Computed values

(100) Si₅CGe₄ surface (space group Imm2, no. 44), 5.6 Å film by PBE (remark: doubtful: it includes the strain energy of another functional's geometry) -> specific surface energy 0.96 J m⁻²
(100) beta-Ga₂O₃ surface (space group C2/m, no. 12), 6.0 Å film by optB86b-vdW (remark: doubtful: it includes the strain energy of another functional's geometry) -> specific surface energy 0.72 J m⁻²
(11-20) TlAlSSe surface (space group R3m, no. 160), 7.3 Å film by PET-OMAD-S (machine-learned potential) -> specific surface energy 0.20 J m⁻²
(110) Pd surface (space group Fm-3m, no. 225), 6.9 Å film by MEAM (force field) -> specific surface energy 1.73 J m⁻²; vs lab value: Pd (fcc, Fm-3m): mean surface energy 2.1 J/m²
(110) InBi surface (space group F-43m, no. 216), 19.4 Å film by RPBE (remark: doubtful: it includes the strain energy of another functional's geometry) -> specific surface energy 0.17 J m⁻²
(0001) beta-Si₃N₄ surface, 4.4 Å film by PBE (remark: doubtful: it includes the strain energy of another functional's geometry) -> specific surface energy 2.81 J m⁻²; vs lab value: Si3N4 (phase not stated): mean surface energy 1.8 J/m² (powder, clean, not oxidised)
WPtPd (space group Imm2), (100) surface, 5.5 Å film by rev-vdW-DF2 (remark: doubtful: it includes the strain energy of another functional's geometry) -> specific surface energy 2.54 J m⁻²
TaMoCN (space group P3m1), (11-20) surface, 8.7 Å film by PET-OMat-S (machine-learned potential) -> specific surface energy 2.13 J m⁻²
(010) SnS surface (space group Pnma, no. 62), 4.0 Å film by CHGNet 0.3.0 (machine-learned potential) -> specific surface energy 0.13 J m⁻²
(11-20) GaAlPSb surface (space group P3m1, no. 156), 6.2 Å film by PET-OMAD-S (machine-learned potential) -> specific surface energy 0.55 J m⁻²
CuAgInSn (space group P3m1), (11-20) surface, 4.3 Å film by MACE-MPA-0 (machine-learned potential) -> specific surface energy 0.55 J m⁻²
(100) TiSi surface (space group Cmmm, no. 65), 5.5 Å film by PBE -> specific surface energy 1.61 J m⁻²